Computed values

Q: What does PBE give for InY₃N₄ (Cmmm)?
A: The E_rel (reference: C2/m ordering, 42% unlike pairs) is 1.067 meV atom⁻¹.